| formula | space group | functional | result | observed |
|---|---|---|---|---|
| LaSI | P21/c | HSE06 | calculated lowest direct bandgap 3.22 eV | - |
| BaBe₂P₂ | Pnma | PBE | formation energy from the elements -0.66 eV/atom | - |
| AgH₂LiO₂ | C2/m | HSE06 | magnetic moment per atom 0.00 μB per atom | - |
| GeZr₃ | Cmcm | r2SCAN | crystal density 6.75 g/cm3; E_hull (compound itself excluded from the hull) 56 meV/atom; cohesive energy 5.79 eV/atom; total DOS at the Fermi energy 0.93 per eV per atom | - |
| NiVCl6 | P312 | r2SCAN+U | crystal density 2.75 g/cm3; E_hull (compound itself excluded from the hull) 20 meV/atom | - |
| Ba3Pd2Ag4Ge6 | I4/mmm | r2SCAN | crystal density 7.37 g/cm3; E_hull (compound itself excluded from the hull) 32 meV/atom; cohesive energy 3.74 eV/atom; total DOS at the Fermi energy 0.35 per eV per atom | - |
| AgAs₄GaSi₂ | I4̄ | r2SCAN+rVV10 | crystal density 5.02 g/cm3; cohesive energy 3.63 eV/atom | - |
| HfMoO₇Se | P1 | r2SCAN+D4 | sliding energy barrier 6.57 meV Å⁻²; interlayer slip barrier (harder-to-shear interface if there are two) 6.57 meV Å⁻² | - |
| CuRhSe2 | R3m | r2SCAN | V/N 18.7 A^3/atom | - |
| AgBaSb | P6₃/mmc | PBE | magnetic moment per atom 0.00 μB per atom | - |
| P₂S₉ | P1 | r2SCAN+D4 | calculated lowest direct bandgap 2.01 eV | - |
| Br₂Te₂W₃ | P1̄ | r2SCAN+D4 | magnetic moment per atom 0.00 μB per atom | - |
| VCl2 | Pbcn | r2SCAN | formation energy from the elements -1.67 eV/atom | VCl2 (CdI2 type, P-3m1): formation enthalpy -110 kcal/mol (298 K) |
| Bi₂Na₂O₅Sr | P1 | r2SCAN+rVV10 | magnetic moment per atom 0.00 μB per atom | - |
| NiSr₈Y | Cmcm | r2SCAN | maximum atomic magnetic moment μ_max 0.06 μ_B; magnetization 0.01 T; absolute value of the spin polarization at EF 22 % | - |
| CoCr2O7 | R-3c | r2SCAN+U | formation energy from the elements -1.57 eV/atom | - |